Calculated properties

We ran r2SCAN+rVV10 on ZrO2:(In,Nb) in the polar Pca2₁ phase, on 6.25% and 6.25% of cation sites respectively (zero stress, one Zr28In2Nb2O64 SQS supercell, coherent switching, oxygen moving across the cation planes, Pbcm pathway) (remark: not checked against measurements) and found that its polarization switching barrier is 122.9 meV per formula unit, its energy of the switched state relative to the initial state, with the dopant sites unchanged is 1.1 meV per formula unit and its c-axis spontaneous polarization, half the polarization change on switching is 66.8 μC cm⁻².
When polar orthorhombic (Pca21) ZrO2 with Ce on 18.8% of the cation sites (stress-free, one quasi-random Zr26Ce6O64 cell, lowest unconstrained path found for polarization reversal in 32 formula units) is calculated with r2SCAN meta-GGA (remark: not checked against measurements), the polarization switching barrier is 8.7 meV per formula unit.
When wurtzite-type AlN with calcium substituted on 4.17% and silicon on 4.17% of the cation sites (cell relaxed to zero stress, single Al44Ca2Si2N48 SQS, lowest-energy polarization inversion path found with no imposed uniformity, 48 f.u.) is calculated with DFT-LDA (remark: not checked against measurements), the polarization switching barrier is 88.1 meV per formula unit.
We ran r2SCAN+rVV10 on wurtzite-type AlN with zinc substituted on 4.17% and hafnium on 4.17% of the cation sites (cell relaxed to zero stress, single Al44Zn2Hf2N48 SQS, lowest-energy polarization inversion path found with no imposed uniformity, 48 f.u.) (remark: not checked against measurements) and found that its polarization switching barrier is 84.7 meV per formula unit.